Sn3SiO8 (space group Pmmm), +1% biaxial strain in the (010) plane
functional: PBE
lattice constant a: 3.148 Å
lattice constant b: 6.557 Å
lattice constant c: 6.771 Å
density: 6.086 g/cm³
mean distance to the nearest neighbour: 1.975 Å
shortest distance from Si to its first shell of neighbours: 1.856 Å

Fe2CoNi (space group Pmmm), -1% biaxial strain in the (001) plane
functional: LDA
lattice constant a: 2.390 Å
lattice constant b: 3.400 Å
lattice constant c: 4.864 Å
density: 9.633 g/cm³
mean distance to the nearest neighbour: 2.382 Å
shortest distance from Fe to its first shell of neighbours: 2.374 Å